First-principles data

When the SiF2-NH Si-N bond of the silicon nitride model ring SiF2NH(SiH2NH)3 broken by HF with H3O⁺ in water (1 M pre-complexed etchant, +3 explicit H2O, associative route) is calculated with ωB97M-V/SMD//B3LYP-D4 (remark: this method missed its lab check; no saddle was found, so a constrained structure stands in for it), the ΔE_el of the Si–N bond-breaking transition state TS3 vs. separated reactants is -71.1 kJ mol⁻¹.